First-principles data

[GLLB-SC] InGa₃Se₄ [Cm, no. 8]: hole effective mass (harmonic mean over directions) = 0.294 m_e
[PBE] MgV2O6 [C2/m]: hole effective mass (harmonic mean over directions) = 3.182 m_e